DFT results

LiTaO3 [Cmcm] | r2SCAN | E_coh with spin-orbit coupling 6.41 eV/atom
PtSiP [Pbca] | r2SCAN | E_coh with spin-orbit coupling 5.00 eV/atom
RbKPtP2 [Cmcm] | r²SCAN+rVV10 | E_coh with spin-orbit coupling 3.49 eV/atom
Na2PtCl2F4 [C2/m] | r2SCAN | E_coh with spin-orbit coupling 3.43 eV/atom
Rb2IrCl2F4 [C2/m] | r2SCAN | E_coh with spin-orbit coupling 3.64 eV/atom
TaCl5 [C2/m] | r²SCAN+rVV10 | E_coh with spin-orbit coupling 4.03 eV/atom
Rb2KIrH6 [Fm-3m] | r2SCAN | E_coh with spin-orbit coupling 2.73 eV/atom
Hf2ON2 [P1] | r2SCAN | E_coh with spin-orbit coupling 7.29 eV/atom